First-principles data

- NiO₂F(1 1 0) surface [C222₁, #20], film 11.9 angstroms in thickness: PBEsol magnetic moment 0.15 μB/atom
- RuCo₂Ni₃Al₆ [P2/m, #10]: r2SCAN magnetic moment 0.09 μB/atom
- CrIrAl₂(1 1 0) surface [Fm3̄m, #225], film 4.2 angstroms in thickness: PBEsol magnetic moment 0.99 μB/atom
- TaCrAlC [P-6m2], (11-20) surface, 7.4 Å film: LDA magnetic moment 0.36 μB/atom